{"formula": "Na4MnTe2Cl2", "sg": "I4/mmm", "xc": "SevenNet-l3i5 (machine-learned potential)", "remark": "not the ground state", "Hill-averaged shear modulus GH [GPa]": 9.86, "polycrystalline Young's modulus (Hill) [GPa]": 25.02, "elastic stiffness c11 [GPa]": 50.23, "elastic stiffness c12 [GPa]": 22.05, "elastic stiffness c13 [GPa]": 8.95, "elastic stiffness c33 [GPa]": 15.65}
{"formula": "thallium aluminum phosphide TlAl2P3", "sg": "I-4m2", "xc": "PET-OMat-S (machine-learned potential)", "Hill-averaged shear modulus GH [GPa]": 37.30, "polycrystalline Young's modulus (Hill) [GPa]": 94.78, "elastic stiffness c11 [GPa]": 126.0, "elastic stiffness c12 [GPa]": 29.78, "elastic stiffness c13 [GPa]": 52.55, "elastic stiffness c33 [GPa]": 97.67}
{"formula": "intermetallic AuAg", "sg": "P-6m2", "xc": "PET-OMAD-S (machine-learned potential)", "Hill-averaged shear modulus GH [GPa]": 36.28, "polycrystalline Young's modulus (Hill) [GPa]": 100.2, "total energy with respect to the CuPt structure type [meV atom⁻¹]": 5.52, "νH": 0.381, "polycrystalline longitudinal sound velocity [km/s]": 3.533, "polycrystalline shear wave velocity [km/s]": 1.550}
{"formula": "2H-silicon", "xc": "GFN1-xTB (tight binding)", "Hill-averaged shear modulus GH [GPa]": 44.64, "polycrystalline Young's modulus (Hill) [GPa]": 113.5, "elastic stiffness c11 [GPa]": 150.3, "elastic stiffness c12 [GPa]": 53.74, "elastic stiffness c13 [GPa]": 41.78, "elastic stiffness c33 [GPa]": 170.9, "experiment": "Si (Fd-3m): shear modulus 64.1 GPa; Si (diamond, Fd-3m): Young's modulus 169 GPa (298 K, in the (111) plane)"}
{"formula": "NbW4GeSi9", "sg": "I4mm", "xc": "MACE-MPA-0 (machine-learned potential)", "Hill-averaged shear modulus GH [GPa]": 173.0, "polycrystalline Young's modulus (Hill) [GPa]": 426.8, "elastic stiffness c11 [GPa]": 452.4, "elastic stiffness c12 [GPa]": 184.3, "elastic stiffness c13 [GPa]": 144.0, "elastic stiffness c33 [GPa]": 555.4}
{"formula": "VSTe", "sg": "P-3m1", "xc": "DFT (LDA)", "remark": "doubtful", "Hill-averaged shear modulus GH [GPa]": 26.46, "polycrystalline Young's modulus (Hill) [GPa]": 68.19, "elastic stiffness c11 [GPa]": 155.4, "elastic stiffness c12 [GPa]": 41.91, "elastic stiffness c13 [GPa]": 25.81, "elastic stiffness c33 [GPa]": 54.21}
{"formula": "BaPbGe2O6", "sg": "P4/mmm", "xc": "MACE-MPA-0 (machine-learned potential)", "Hill-averaged shear modulus GH [GPa]": 88.34, "polycrystalline Young's modulus (Hill) [GPa]": 223.1, "elastic stiffness c11 [GPa]": 219.1, "elastic stiffness c12 [GPa]": 123.7, "elastic stiffness c13 [GPa]": 123.5, "elastic stiffness c33 [GPa]": 231.7}
{"formula": "cubic SZO", "sg": "Pm-3m", "xc": "CHGNet 0.3.0 (machine-learned potential)", "Hill-averaged shear modulus GH [GPa]": 62.56, "polycrystalline Young's modulus (Hill) [GPa]": 164.6, "elastic stiffness c11 [GPa]": 284.6, "elastic stiffness c12 [GPa]": 81.20, "elastic stiffness c44 [GPa]": 44.70, "νH": 0.316, "experiment": "SrZrO3 (Pnma): Poisson's ratio 0.25; SrZrO3 (perovskite, Pnma): Young's modulus 170 GPa"}
{"formula": "PbRu3O8", "sg": "Cmmm", "xc": "SevenNet-0 (machine-learned potential)", "Hill-averaged shear modulus GH [GPa]": 56.51, "polycrystalline Young's modulus (Hill) [GPa]": 153.6}
{"formula": "zirconium germanate", "sg": "Cmmm", "xc": "SevenNet-0 (machine-learned potential)", "Hill-averaged shear modulus GH [GPa]": 96.62, "polycrystalline Young's modulus (Hill) [GPa]": 248.9, "νH": 0.288, "polycrystalline longitudinal sound velocity [km/s]": 7.694, "polycrystalline shear wave velocity [km/s]": 4.197, "ΘD (elastic) [K]": 617.5}
{"formula": "yttrium scandium gallium nitride Y3Sc4GaN8", "sg": "Pmmm", "xc": "PET-OMat-S (machine-learned potential)", "Hill-averaged shear modulus GH [GPa]": 114.8, "polycrystalline Young's modulus (Hill) [GPa]": 281.8}
{"formula": "SnSi4C2Ge3", "sg": "Cm", "xc": "SevenNet-l3i5 (machine-learned potential)", "Hill-averaged shear modulus GH [GPa]": 32.68, "polycrystalline Young's modulus (Hill) [GPa]": 88.16, "νH": 0.349, "calculated Vickers hardness (empirical relation) [GPa]": 4.934, "polycrystalline longitudinal sound velocity [km/s]": 5.623, "polycrystalline shear wave velocity [km/s]": 2.709}
{"formula": "lithium zinc fluoride LiZnF3", "sg": "Pnma", "xc": "SevenNet-0 (machine-learned potential)", "Hill-averaged shear modulus GH [GPa]": 30.77, "polycrystalline Young's modulus (Hill) [GPa]": 80.99, "νH": 0.316, "polycrystalline longitudinal sound velocity [km/s]": 5.361, "polycrystalline shear wave velocity [km/s]": 2.780, "ΘD (elastic) [K]": 419.3}
{"formula": "silver bromide", "sg": "Fm-3m", "case": "on the lattice of AgCl", "xc": "DFT (PBEsol)", "Hill-averaged shear modulus GH [GPa]": 12.54, "polycrystalline Young's modulus (Hill) [GPa]": 36.06, "elastic stiffness c11 [GPa]": 163.6, "elastic stiffness c12 [GPa]": 64.18, "elastic stiffness c44 [GPa]": 2.34, "experiment": "unstrained AgBr (rock salt, Fm-3m): shear modulus 8.89 GPa (298 K, Hill average of single-crystal constants, ultrasonic pulse)"}
{"formula": "intermetallic Ti2Zr3Al", "sg": "R32", "xc": "PET-OMat-S (machine-learned potential)", "Hill-averaged shear modulus GH [GPa]": 37.67, "polycrystalline Young's modulus (Hill) [GPa]": 99.35, "elastic stiffness c11 [GPa]": 131.6, "elastic stiffness c12 [GPa]": 64.18, "elastic stiffness c13 [GPa]": 65.71, "elastic stiffness c33 [GPa]": 175.1}
{"formula": "FeCuPdNi", "sg": "Pmm2", "xc": "EAM (force field)", "Hill-averaged shear modulus GH [GPa]": 41.75, "polycrystalline Young's modulus (Hill) [GPa]": 114.0, "νH": 0.365, "polycrystalline longitudinal sound velocity [km/s]": 4.564, "polycrystalline shear wave velocity [km/s]": 2.102, "ΘD (elastic) [K]": 303.8}